SG4 run on Al2 Pt4 Sc1 Y1 [P6̄m2], neutral platinum-site vacancy (V_Pt) (next to 3 Al, 4 Pt, 3 Sc and 1 Y), 32-atom cell finished: electronic density of states near the Fermi level (within about 0.4 eV) = 0.519 states/eV per atom
HSEsol run on Co1 Zn4 Zr1 [Pmma], cobalt-site copper (Cu_Co), 25% Cu finished: electronic density of states near the Fermi level (within about 0.4 eV) = 0.338 states/eV per atom
DFT (r2SCAN) run on Ag1 Co1 Nb1 Ru1 [Pmmm], cobalt-site iron (Fe_Co), 1 in 8 finished: substitution energy = 0.14 eV
DFT (PBEsol) run on As3 Ca6 O2 [Fmmm] finished: electronic density of states near the Fermi level (within about 0.4 eV) = 0.503 states/eV per atom